DFT results

| Compound | Space group | Functional | Remark | Energy of mixing from Sr2AsCl and Sr2AsI in the R-3m structure [meV/atom] |
|---|---|---|---|---|
| Sr6As3ICl2 | C2/m | HSE | doubtful: it includes the strain energy of another functional's geometry | 13.67 |